First-principles data

compound  theory  O2 dissociation energy barrier ΔE‡ [eV]  energy of dissociative adsorption of O2 [eV]
O2 on Cu(111), bare  PET-MAD (a learned potential)  0.00  -4.85
O2 on a W monolayer on Re(0001) under -3% strain with 3/4 ML of preadsorbed O  PET-MAD (a learned potential)  0.00  -9.25
O2 on a Cu monolayer on Rh(111) with 3/8 ML of preadsorbed O next to the pair  PET-MAD (a learned potential)  0.00  -2.27
O2 on Pt(111) at -2% strain, with oxygen at 1/2 ML  PET-MAD (a learned potential)  0.00  -0.516